Computed values

Q: What does DFT-r2SCAN give for a free-standing (001) slab, 0.59 nm thick, of tantalum arsenide TaAs in I4₁md (asymmetric slab of 4 atomic layers, ordered F adlayer (8.4 atoms/nm²) on the Ta-terminated top surface, 300 K, transport along the higher-conductivity in-plane <100> direction) (remark: not checked against measurements)?
A: The width-normalized ballistic conductance is 4.53 G₀/nm, the G_ballistic/A is 0.599 ×10¹⁵ S/m², the (G_bal/A)/(G_bal/A)_bulk is 14.7 and the (σ/τ)/(σ/τ)_bulk at equal constant τ is 11.9.

Task: estimate the DFT-r2SCAN result for a free-standing (001) slab, 3.66 nm thick, of intermetallic Al₃Zr in I4/mmm (D0₂₃, 25 layers, double-sided Al termination with the cleavage plane 2.14 Å above the next Al/Zr layer, 300 K, conduction along [010]) (remark: not checked against measurements).
Answer: width-normalized ballistic conductance 21.3 G₀/nm, G_ballistic/A 0.451 ×10¹⁵ S/m², (G_bal/A)/(G_bal/A)_bulk 1.04 and (σ/τ)/(σ/τ)_bulk at equal constant τ 0.955